Calculated properties

compound & space group & system & functional & remark & result \\
\hline
the gas-phase dissociative electron attachment e⁻ + TaCl4I → TaCl3I + Cl⁻ & - & - & ωB97M-V//ωB97X-D3(BJ) & not checked against measurements & thermochemical threshold energy at 0 K -0.13 eV \\
Co(CH3N(CH3)CH2CHN(CH3)CH3)* → Co* + CH3N(CH3)CH2CHN(CH3)CH3* over the Al/Co-terminated CoAl (110) surface & - & - & r²SCAN+rVV10//rev-vdW-DF2 & this method puts whole depositions too far uphill; the energy of spin polarization is rev-vdW-DF2's; the program warned about an electronic state; the slab's lower magnetic state isn't used & reaction energy (each species adsorbed separately) 0.28 eV \\
the reaction C2H5* → C2H4* + H* on Al-terminated θ-CuAl2(001) precovered with 4.1 C2H5 per nm² & - & 1.46 nm² cell & harmonic transition-state theory on RPBE//rev-vdW-DF2 & the surface itself rearranges & log10 of the forward rate constant in s⁻¹ (200 °C) -1.4; log10 of the forward rate constant in s⁻¹ (300 °C) 1.2; log10 of the forward rate constant in s⁻¹ (400 °C) 2.9; log10 of the backward rate constant in s⁻¹ (300 °C, per site at unit coverages) 4.1 \\
an antiparallel bilayer of SnS2 on HfS2 in AbC AcB stacking & - & sites lettered from the bottom, anions in capitals, strained to a common lattice & HSE06 on r²SCAN+rVV10 geometries & not checked against measurements & calculated band gap 2.12 eV \\
Ni5Al3 & Cmmm & Ni-rich by 0.2 at.%, lattice parameter a smaller than b & r²SCAN + transition-state theory with r²SCAN vibrations & this method missed its lab check on diffusion in compounds; a lower path may exist & Arrhenius activation energy at 300 °C of the net-transport (not tracer) diffusivity of Al (along b) 3.41 eV; log10 of the net-transport (not tracer) diffusivity of Al in cm²/s at 100 °C (along b) -47.2; log10 of the net-transport (not tracer) diffusivity of Al in cm²/s at 300 °C (along b) -31.1; log10 of the net-transport (not tracer) diffusivity of Al in cm²/s at 400 °C (along b) -26.7; prefactor of the net-transport (not tracer) diffusivity of Al (along b) 0.06 cm²/s; activation volume of the net-transport (not tracer) diffusivity of Al (along b) 0.80 atomic volumes \\
interstitial S in the subsurface of Ni/Si-terminated NiSi(111) & - & axes b < a < c, 1.3 S atoms/nm², most stable site 2.15 to 4.3 Å deep & r²SCAN+rVV10 on rescaled rev-vdW-DF2 geometries & the same calculation in rev-vdW-DF2 missed its lab check on pure metals; a host atom moved far off its site; metastable, as a structure with a displaced host atom lies over 1 eV lower & absorption energy (S taken from gaseous H2S minus H2, negative if exothermic) 3.37 eV; energy relative to S on the surface 4.76 eV \\
the gas-phase ion-pair formation e⁻ + Ni(CO)3(NMe3) → Ni(CO)3⁻ + NMe3⁺ + e⁻ & - & - & r²SCAN-D4//ωB97X-D3(BJ) & not checked against measurements & thermochemical threshold energy at 0 K 6.94 eV \\
coherent epitaxial Pd film on Au(111) & - & - & RPBE & the same calculation in r2SCAN+rVV10 missed its lab check on wetting & binding energy per atom of the first monolayer against free atoms (positive if bound) 2.87 eV; energy per atom to bury the first monolayer under the substrate's top layer -0.37 eV \\
BPSG dielectric containing three boron and two phosphorus atoms per 14 silicon atoms (represented by Si28B6P4O75) & - & reaction P-O + NH3 → P-NH2 + H-O of one molecule with one P-O bond, at one 1.58 Å bond picked for a low transition state and for a low product, with the attacked P bonded to 4 O, and the leaving O to 1 P and 1 Si at an angle of 122° to the bond & r²SCAN+rVV10 & barely checked against measurements; the glass is a bond-switching model; probably about 0.2 eV too low, to judge by coupled cluster on molecules & transition-state energy (relative to the free gas and the empty glass) 0.96 eV \\
isolated Mn atom on unsupported graphene with a divacancy whose rim has 4 C sites occupied by N & - & - & r²SCAN+rVV10 & this method missed its lab check & binding energy (at its deepest site, against the free atom, positive if bound) 6.68 eV; energy relative to bulk Mn (at its deepest site) -3.23 eV; energy relative to an adatom on the pristine sheet (at its deepest site) -6.27 eV \\
Al-terminated C2/m CuAl(20-1) with a flat, clean surface & - & cut with its top layer 0.51 Å above the next (Al) layer, termination variant 1, primitive surface cell, cell with β = 125° & LAK + Boltzmann transport & the same calculation in r2SCAN missed its lab check on pure metals & diffuseness 1 - p of electron scattering (share of drift momentum lost, 0 if specular) 0.676; added resistivity times thickness per surface of a thick film (averaged over current directions) 16.34 μΩ cm nm; added resistivity times thickness per surface of a thick film (current along [010]) 8.07 μΩ cm nm; added resistivity times thickness per surface of a thick film (current along [102]) 24.62 μΩ cm nm; diffuseness 1 - p of electron scattering (share of drift momentum lost, 0 if specular) (before relaxation) 0.672; added resistivity times thickness per surface of a thick film (if it were fully diffuse) 24.17 μΩ cm nm \\
NiPdGe & P4/nmm & r2SCAN-optimized geometry & DFT-PBEsol & - & mean Fermi velocity 6.26 ×10⁵ m/s \\
sapphire (alumina) & - & interstitial aluminum (Al_{i}), charge +2, spin 1/2, about C3 symmetry, nucleus: O with 4 Al at 1.85 to 1.97 Å, 4.34 Å from the atom with the most spin, mean of 3 alike & DFT-HSE06 & this charge is never the stable one & net p spin on the atom (in its PAW sphere) 0.002 electrons \\
C & Fd-3m & As on C's site, in its lowest form at each charge & DD-r²SCAN & - & relaxation volume (charge 0) 11.7 Å³; slope of the formation energy with tensile biaxial strain in the (001) plane (charge 0) -610 meV/%; slope of the formation energy with tensile strain under uniaxial stress along [110] (charge 0, minimum over orientations) -344 meV/%; slope of the formation energy with tensile strain under uniaxial stress along [110] (charge 0, maximum over orientations) -260 meV/% \\
amorphous InGaZnO4 of low density (5.24 g/cm³) & - & O atom (bonded to 1 In and 2 Ga; 3.33 Å from the defect) at interstitial H (charge +1; as a hydroxyl; nearest metals Ga at 2.5 Å, Zn at 2.5 Å, Zn at 2.9 Å, In at 3.1 Å and In at 3.4 Å) & LAK on r²SCAN geometries & such values missed their lab check; a learned potential made the glass & quadrupole coupling C_Q of ¹⁷O 4.53 MHz \\
Al2O3 on Ge(001) & - & O atom (bonded to 1 Ge at 1.72 Å and 1 Al at 1.78 Å with an angle of 164°; 1.4 Å into the amorphous Al2O3 from the interface) in a stack & DFT-HSE06 & one small model of the interface & intrinsic-atomic-orbital (IAO) charge of O (ground state) -0.83 e \\
the reaction AlHF2* → AlHF* + F* on Ir(111) & - & - & RPBE//rev-vdW-DF2 & this method puts whole depositions too far uphill; a bond is so stretched that an adsorbate may be little more than its pieces & reaction energy (each species adsorbed separately) 1.11 eV \\
a Ga dangling bond (backed by two As and one O) near the interface of Al2O3 on cation-terminated In0.5Ga0.5As(001) & - & 0.5 Å into the In0.5Ga0.5As from interface 1, the upper cation-terminated (001) face of In0.5Ga0.5As against Al2O3, total charge +1, reaction: Ga-H → bare Ga + H in a nearby bond & DFT-HSE06 & one path at one site in one model; the bonds that change differ from those named; a higher saddle may be missing; not checked against measurements & energy of the transition state relative to the neutral passivated site alone and a hole at the valence edge of In0.5Ga0.5As 1.52 eV \\
gas-phase DI process e⁻ + Mo(PF3)4 → 2e⁻ + Mo(PF3)3⁺ + PF3 & - & - & ωB97M-V//ωB97X-D3(BJ) & not checked against measurements & thermochemical threshold energy at 0 K 9.39 eV \\
pair of neutral Rb and W atoms in vacuum & - & collision: head-on, energy: CM frame, electronic state: lowest found & scalar-relativistic CCSD(T) & not checked against measurements; lacks spin-orbit coupling, which matters here & distance of closest approach (at 3 eV) 2.059 Å; distance of closest approach (at 10 eV) 1.769 Å; distance of closest approach (at 30 eV) 1.491 Å; distance of closest approach (at 100 eV) 1.191 Å \\
gas-phase dissociative electron attachment e⁻ + SiMe3(O2CH) → SiMe3 + O2CH⁻ & - & - & B2GP-PLYP-D3(BJ)//ωB97X-D3(BJ) & not checked against measurements & thermochemical threshold energy at 0 K 1.89 eV \\
clean (-111)-oriented monoclinic HfO2 surface & - & B atom (in B2H6; bonded to 3 H, and to O of the surface) of reacted B2H6 (rearranged), 0.76 nm⁻² coverage & HSE06 ΔSCF on r²SCAN+rVV10 geometries & not checked against measurements; other products may be lower & core-level B 1s binding-energy shift (relative to B bonded to 4 H and B in gaseous B2H6) -1.00 eV \\
β-Si3N4(0001) with 6.0 Si-H and 6.0 NH per nm² & - & recoil ejection of H from the surface, kick along the outward normal to the H atom, which has 1 H-Si bond to the surface and is outermost, 1.50 nm² cell at 0 K & PBEsol on r²SCAN geometries & not checked against measurements & frozen-atom removal energy (to take neutral H far away with every atom frozen) 4.07 eV \\
gas-phase reaction TeHF → Te + HF & - & - & ωB97M-V//PBE0-D3(BJ) & not checked against measurements; spin-orbit coupling is treated only roughly & reaction enthalpy at 298 K 42.0 kJ/mol; Gibbs energy of reaction at 298 K and 1 bar 14 kJ/mol; Gibbs energy of reaction at 500 K and 1 bar -6 kJ/mol; Gibbs energy of reaction at 700 K and 1 bar -26 kJ/mol \\
hydroxylated monoclinic ZrO2(-111), with 4.5 bridging OH per nm² & - & etch step *Zr + *OH + HF(g) + H2O(g) → *Zr-F + H2O(g) + H2O(g) (HF turning OH into H2O, with H2O as the proton's relay), lateral cell area of 1.33 nm² & r²SCAN+rVV10 & - & zero-point correction to the co-adsorption energy of both molecules before reaction 0.15 eV; zero-point correction to the reaction energy (from the separated reactants to the separated products) -0.01 eV \\
Ta (tantalum) & Im-3m & interstitial chlorine (Cl_{i}) diffusion, exposed to HCl and H2 at 1 bar each, extrapolated from infinite dilution, ignoring compound formation & PBEsol + harmonic transition-state theory on rescaled r²SCAN geometries and vibrations & not checked against measurements & log10 of the permeability in atoms/(m s) (100 °C) -31.9; log10 of the permeability in atoms/(m s) (400 °C) -10.1; log10 of the permeability in atoms/(m s) (800 °C) 0.0 \\
gas-phase dissociative electron attachment e⁻ + CoCp(N2) → Co(N2)⁻ + Cp & - & - & ωB97M-V//ωB97X-D3(BJ) & not checked against measurements & thermochemical threshold energy at 0 K 3.12 eV \\
the aqueous cleavage of the P-O bond of PO(OH)2-OSi(OH)3 (a cluster model of phosphosilicate glass) by H3PO4 & - & 3 further explicit waters, etchant at 1 mol/L, an alternative to the lowest path found, dissociative path & ωB97M-V/C-PCM//B3LYP-D4 & this method missed its lab check; rough, as a constrained structure stands in for a saddle & Gibbs energy barrier at 25 °C (largest rise from the reactants or any minimum reached first) 166.7 kJ/mol \\
TiRhSi & Pnma & r2SCAN structure, axes b < a < c & HSE06 + Boltzmann transport with a constant mean free path & the same calculation in r2SCAN missed its lab check; a component's sign depends on the scattering that is assumed & ordinary weak-field Hall coefficient at 295 K (negative if electron-like) (field along a) -1.41 ×10⁻¹⁰ m³/C; ordinary weak-field Hall coefficient at 295 K (negative if electron-like) (field along b) 2.35 ×10⁻¹⁰ m³/C; ordinary weak-field Hall coefficient at 295 K (negative if electron-like) (field along c) 0.646 ×10⁻¹⁰ m³/C; ordinary weak-field Hall coefficient at 295 K (negative if electron-like) (averaged over directions) 0.531 ×10⁻¹⁰ m³/C \\
the gas-phase ion-pair formation e⁻ + IrCl(CO)3 → IrCl(CO)2⁻ + CO⁺ + e⁻ & - & - & r²SCAN-D4//ωB97X-D3(BJ) & not checked against measurements & thermochemical threshold energy at 0 K 13.24 eV \\
hydroxylated α-cristobalite SiO2(101) (single silanols, 4.9 OH/nm²) & - & Hf atom (in CH3Cl2HfO; bonded to O and 2 Cl, and to 2 O of the surface) of the adsorbed product of the step O-HfCl3* + MeOH → O-HfCl2(OMe)* + HCl (earlier: HfCl4 binds at O-H and loses Cl as HCl), 0.61 nm⁻² coverage & r²SCAN+rVV10 & the product may have lower forms & bond length Hf-O 1.93 Å; shortest bond length Hf-Cl 2.34 Å; longest bond length Hf-Cl 2.39 Å; shortest bond length Hf-O (to the surface) 1.93 Å; longest bond length Hf-O (to the surface) 2.38 Å; height above the adsorbate-free surface's top heavy atom 1.2 Å \\
the gas-phase dissociative ionization e⁻ + SbH2(iPr) → SbH(iPr) + H⁺ + 2 e⁻ & - & - & r²SCAN-D4//ωB97X-D3(BJ) & not checked against measurements & thermochemical threshold energy at 0 K 16.33 eV \\